Simulation summary

TiIrGe (P-6m2) by GGA-PBEsol -> V/N 14.7 Å3/atom
MgZn2N2 (P-3m1), (11-20)-oriented surface, 5.0 Å film by HSE06 hybrid DFT -> conduction band minimum below the vacuum level 4.47 eV